Simulation summary

Compound	Case	Theory	Remark	¹⁷O quadrupole coupling constant (C_Q) [MHz]
amorphous InGaZnO4 cooled from the melt at 3 K/ps	O atom (bonded to 1 In, 1 Ga and 1 Zn; 2.39 Å from the defect) at an O vacancy holding one H (charge -1; as H on metal; the missing O was bonded to 2 Ga and 2 Zn; nearest metals Zn at 1.3 Å, Zn at 1.6 Å, Ga at 2.3 Å, In at 2.8 Å and Ga at 3.2 Å)	HSE06 on r2SCAN geometries	such values missed their lab check; a learned potential made the glass; it may ionize in a larger cell; metals trap two of the electrons, and in HSE06 such forms are almost never as stable as charge +1	-4.08